We ran DFT-r2SCAN on FeCu2Al4 [I4/mmm] and found that its a is 4.056 Å, its lattice constant c is 11.67 Å, its density is 5.032 g/cm3, its mean nearest-neighbour (NN) spacing is 2.444 Å and its smallest interatomic separation is 2.419 Å.
When MgHfAs2 [R3m, rhombohedral] is calculated with BEEF-vdW (remark: doubtful: it includes the strain energy of another functional's geometry), the ΔH_f is -0.7 eV atom⁻¹.
We ran MACE-MPA-0 (machine-learned potential) on V3Mo3Al [P-1, triclinic] (remark: without LO-TO splitting) and found that its highest Γ-point phonon frequency is 346 1/cm.
We ran DFT-PBEsol on a neutral native Au interstitial in YAu2Al3 [P6/mmm, hexagonal] (pure-element reservoirs, 54-atom supercell) and found that its energy of formation is -0.3 eV.
When a nanosheet of Zr2SSe2Te [Cm, monoclinic] (thickness 1 layer) is calculated with TM (remark: doubtful), the E_vac − E_CBM is 5.1 eV.
We ran optB88-vdW on RuPt5Ag4Cu4 [P1, triclinic] (remark: doubtful: it includes the strain energy of another functional's geometry) and found that its ΔH_f is 0.1 eV atom⁻¹.
We ran DFT-r2SCAN on neutral Al on the Mo site (next to 9 Al and 3 Pt) in Mo2PtAl9 [R3, rhombohedral] (supercell of 48 atoms) (remark: doubtful: the average over energy may be far from the value at the Fermi level itself, and can even change the other way) and found that its near-Fermi-level density of states (DOS, window half-width ≈ 0.4 eV) is 0.311 states/eV per atom.
When neutral In on the La site in LaInAl [Pnma, orthorhombic] (pure-element reservoirs, 24-atom supercell) is calculated with DFT-r2SCAN, the energy of formation is 2.1 eV.
When Pd4AuZn5 [P4/mmm, tetragonal] is calculated with DFT-PBEsol, the ΔH_f is -0.5 eV atom⁻¹.
When Fe4CoPt2Ni [P4mm, tetragonal] is calculated with DFT-PBEsol, the min. optical phonon freq. at Γ (imag. as negative) is 63.45 1/cm.
We ran DFT-HSE06 on NiGaSnSiO6 [R3, rhombohedral] and found that its computed VBM–CBM gap is 0.0 eV.
When the (11-20) surface plane of Hf2ZrN2 [R3m, rhombohedral] (6.4-Å-thick slab) is calculated with DFT-PBEsol, the near-Fermi-level density of states (DOS, window half-width ≈ 0.2 eV) is 0.805 states/eV per atom.
We ran GW (G₀W₀@PBEsol) on MgSnPAs [Cc, monoclinic] and found that its computed direct band gap is 1.559 eV.
We ran DFT (LDA) on an As-for-P substitution (5-fold site) in MoP2 [Cmc21, orthorhombic] (12.5% As-doped) and found that its near-Fermi-level density of states (DOS, window half-width ≈ 0.4 eV) is 0.193 states/eV per atom.
We ran PET-OMAD-S (machine-learned potential) on the (001) surface of Ba4PtP [C2/c] (6.3 Å film) and found that its surface energy per unit area is 0.2 J/m².
We ran DFT-PBEsol on a (100) thin film of Fe5Pt5Pd2 (around 12 Å in thickness, indices relative to the ordered structure's axes, outermost Fe exchanged for Ni) and found that its near-Fermi-level density of states (DOS, window half-width ≈ 0.2 eV) is 0.940 states/eV per atom, its spin polarisation in the vicinity of the Fermi level is -44.11 % and its highest spin magnetic moment among all atomic sites is 3.134 μ_B.
When a W-for-Ti substitution (8-fold site) in Ti5Sb3 [P63/mcm, hexagonal] (1-in-20 replacement) is calculated with SevenNet-0 (machine-learned potential), the ΔE_sub is 1.8 eV.
We ran DFT-PBEsol on Sc2Ni3Ge [P63/mmc, hexagonal] and found that its computed VBM–CBM gap is 0.0 eV.
We ran MACE-MPA-0 (machine-learned potential) on a Zn-for-Al substitution (site 1 of 2) in In3AlAs4 [Pm, monoclinic] (1-in-4 replacement) and found that its ΔE_sub is 0.3 eV.
When the (10-10) surface plane of Mn2ZnC [P63/mmc, hexagonal] (9.7-Å-thick slab) is calculated with DFT-r2SCAN, the magnetic moment is 1.4 μ_B/atom.
When the (010) surface of LaIrAl [Pnma] (6.4 Å film) is calculated with optPBE-vdW, the WF is 3.4 eV.
We ran r2SCAN+rVV10 on a sheet of SrPb2O2Cl2 [C2/m] (2 layers) and found that its mean nearest-neighbour (NN) spacing is 2.452 Å, its thickness d from the bottommost to the topmost atom is 10.34 Å and its mean interlayer distance is 6.417 Å.
We ran HSE12s on a Be-for-Ge substitution in Cu2GeTe3 [Cm, monoclinic] (1-in-5 replacement) and found that its near-Fermi-level density of states (DOS, window half-width ≈ 0.4 eV) is 0.230 states/eV per atom.
When Pd2AgAuZn [Cmcm, orthorhombic] is calculated with SG4, the near-Fermi-level density of states (DOS, window half-width ≈ 0.4 eV) is 0.275 states/eV per atom and the enthalpy of mixing ΔH_mix from the I4/mmm end members Pd2Au2Zn and Pd2Ag2Zn is -16.17 meV/atom.
When a neutral O vacancy (next to 2 Mg) in MgAc2O4 [I4/mmm] (35-atom cell, from the pure elements) is calculated with DFT-r2SCAN, the energy of formation is 6.6 eV.
We ran evGW0@PBEsol on Cs3Li2Br5 [Cm, monoclinic] and found that its computed largest energy gap near the Fermi level is 6.630 eV and its computed occupied-unoccupied gap is 6.630 eV.
When Sc4PtCu2Ga [R-3m, rhombohedral] is calculated with rev-vdW-DF2 (remark: doubtful: it includes the strain energy of another functional's geometry), the ΔH_f is -0.7 eV atom⁻¹.
When Ta substituting for Se in CuSeO4 [C2/c] (1 in 6) is calculated with DD-r2SCANH (remark: doubtful: the k-mesh, or the interpolation on it, may be too coarse), the computed largest energy gap near the Fermi level is 3.654 eV and the computed occupied-unoccupied gap is 0.000 eV.
We ran DFT-HSE06 on a neutral Ti vacancy (site 2 of 3) in Ti4Ni2P3 [Amm2, orthorhombic] (pure-element reservoirs, 36-atom supercell) (remark: doubtful: it includes the strain energy of another functional's geometry) and found that its energy of formation is 2.3 eV.
We ran PBEsol+DMFT on the (11-20) surface of Co3Al [P-6m2] (3.8 Å film) and found that its computed VBM–CBM gap is 0.0 eV.
We ran SevenNet-0 (machine-learned potential) on a Sn-for-In substitution (site 1 of 4) in In4GaAlSb6 [C2, monoclinic] (1-in-12 replacement) and found that its ΔE_sub is 0.1 eV.
We ran r2SCAN+SOC on the (101) surface plane of Sc2Cu2Bi [P4/mbm, tetragonal] (6.7-Å-thick slab) and found that its near-Fermi-level density of states (DOS, window half-width ≈ 0.2 eV) is 0.589 states/eV per atom.